Calculated properties

Crystal, Theory, Interface dipole potential [eV]
cubic ZnAl2O4(100) on top of orthorhombic K2PtS2(011), r2SCAN+rVV10, 0.84
cubic C(100) on top of tetragonal Pb2ZrTiO6(110) [perovskite (100)], r2SCAN+rVV10, 1.99
rhombohedral Sb2TeSe2(0001) on top of cubic HfO2(111), r2SCAN+rVV10, 0.03
hexagonal AuSn(10-11) on top of monoclinic CuNbO3(110), r2SCAN+rVV10, -0.34